DFT results

With GGA-PBEsol, we obtain for a Fe-on-Pt substitution in In5PtZr (No. 123) (1 in 4) a ΔE_sub of 1.31 eV.
With r²SCAN+rVV10, we obtain for the (001) surface of NbO2 (P21/c) (10.1 Å film) (remark: doubtful: it includes the strain energy of another functional's geometry) a surface formation energy of 1.28 J/m².
Calculations on the BeCs4P2(11-20) surface (No. 166) (9.0 Å film) with r²SCAN+SOC (remark: doubtful: it includes the strain energy of another functional's geometry) yield a surface formation energy of 0.28 J/m².
Calculations on LaCd4Sr3 (No. 123) with PET-MAD-S 1.6 (machine-learned potential) yield a V/N of 31.9 A^3/atom.
With HSE, we obtain for a neutral missing Sc atom in Cu5Sc (No. 216) (48-atom cell, Cu-rich) (remark: doubtful: it includes the strain energy of another functional's geometry) an E_f of 2.25 eV.
Calculations on Ag2Au5Hf (No. 69) with r²SCAN yield a density of states N(E) averaged over approximately EF ± 0.4 eV of 0.313 states/eV per atom.
Calculations on the K2NiF4-type Ca2SiO4(1 0 0) surface (8.9 Å film) with DFT-LDA (remark: doubtful: it includes the strain energy of another functional's geometry) yield a surface formation energy of 1.62 J/m².
Calculations on an Al-on-Ti substitution in A15 IrTi3 (1 in 24) with vdW-DF3-opt2 (remark: doubtful: it includes the strain energy of another functional's geometry) yield a ΔE_sub of -0.39 eV.
Calculations on a neutral N interstitial in TaW2 (I4/mmm) (27-atom cell) with OFR2 yield a density of states N(E) averaged over approximately EF ± 0.4 eV of 0.369 states/eV per atom.
With HSE, we obtain for the IrSiTe(0 1 0) surface (No. 14) (6.3 Å film) an average nearest-neighbour interatomic distance of 2.397 Å, a z_max − z_min of the slab's atomic positions of 4.833 Å and a minimum interatomic distance of 2.276 Å.
With MACE-MPA-0 (machine-learned potential), we obtain for Sn4Cu2Ni (No. 12) a V/N of 19.5 A^3/atom.
With r²SCAN+rVV10, we obtain for a Pb-on-In substitution (next to 4 P) in In3AgP2Se2 (No. 115) (1 in 12) a ΔE_sub of 1.64 eV.
With GGA-PBEsol, we obtain for a Si-on-O substitution in rock-salt BaO (No. 225) (12.5% Si) a total magnetic moment per cell of 2 μB and a largest on-site spin moment of 1.019 μB.
With GGA-PBEsol, we obtain for the Ni2PdCo(11-20) surface (No. 156) (6.4 Å film) a surface formation energy of 2.26 J/m².
With vdW-DF-cx, we obtain for the In3Ag2(1 0 0) surface (No. 127) (7.5 Å film) (remark: doubtful) a density of states N(E) averaged over approximately EF ± 0.2 eV of 0.408 states/eV per atom.
With r²SCAN+D3(BJ), we obtain for ZnPtIrMg (No. 216) a density of states N(E) averaged over approximately EF ± 0.4 eV of 0.269 states/eV per atom.
Calculations on the SnNi2LaP(1 0 0) surface (No. 129) (8.5 Å film) with HSE (remark: doubtful: it includes the strain energy of another functional's geometry) yield a surface formation energy of 1.09 J/m².
With PBEsol+DMFT, we obtain for Al4Pt2Ti (No. 166) a highest long-lived on-site d-electron moment in the paramagnetic (PM) phase of 0.602 μB, a max. instantaneous d moment of 1.748 μB and a mass enhancement m*/m of 1.373.
With r²SCAN, we obtain for the TlO3Cl(11-20) surface (No. 160) (8.9 Å film) a theoretical Eg of 4.64 eV.
With r²SCAN, we obtain for SnSiO4 (P63) a conduction-band effective mass of 0.58 m0.
Calculations on the anticotunnite Li2S(0 1 0) surface (5.6 Å film) with rVV10 yield an ionization potential of 5.32 eV.
With GAM, we obtain for TaAgSrS4 (No. 11) an orientationally averaged effective hole mass (harmonic average) of 2.721 m0.
Calculations on a Lu-on-La substitution in CuLaO2 (No. 194) (1 in 8) with PBEsol+D3(BJ) (remark: doubtful: it includes the strain energy of another functional's geometry) yield a ΔE_sub of 0.08 eV.
Calculations on a Mn-on-Ag substitution (site 1 of 2) in Ag2TeS3 (No. 9) (1 in 12) with HISS yield a theoretical E_LUMO − E_HOMO of 0.820 eV, a total magnetic moment per cell of 4 μB and a largest on-site spin moment of 4.412 μB.